First-principles data

crystal, symmetry, system, method, remark, computed band-gap energy [eV]
CaCd3Zn8Te12, No. 1, -, HSEsol, -, 2.01
Zn6VO4(PO4)3, No. 1, -, HSE06, -, 5.19
CdSO3, No. 14, -, HSE06, -, 4.93
Ag3SiS4, No. 121, -, r2SCAN+rVV10, -, 0.00
Sb3AsSe6, P21/m, start: HSE06, GW (G0W0@HSE06), -, 0.46
K2ZnGeO4, Pca21, -, HSE06, -, 4.79
Pt7Sn8MoS8, No. 1, -, HSE06, -, 0.66
pyrochlore Nd2Zr2O7, -, -, HSE06, 4f levels left out, 5.10
ScRhTe, F-43m, -, HSE06, -, 1.07
Sc3C, No. 164, -, r2SCAN+rVV10, -, 0.00
Cu2GeTeSe2, No. 44, -, HSE06, -, 0.46
monoclinic InVO4, No. 12, -, G0W0 with spin-orbit coupling, -, 5.25